Simulation summary

According to DD-r2SCAN, Au on the Ga site in wurtzite GaN in P6₃mc, No. 186 (total magnetization (μB): 1 for q = -1, 0 for q = -2) (remark: such values missed their lab check) has a ΔE_rel at q = -1, initial geometry q = -2 of 0.49 eV, a SHR in charge state -1, from the geometry of charge state -2 of 19, an effective phonon energy ħΩ in charge state -1, along the -1/-2 configuration coordinate of 20 meV, a ΔE_rel at q = -2, initial geometry q = -1 of 0.52 eV, a SHR in charge state -2, from the geometry of charge state -1 of 21 and an effective phonon energy ħΩ in charge state -2, along the -1/-2 configuration coordinate of 19 meV.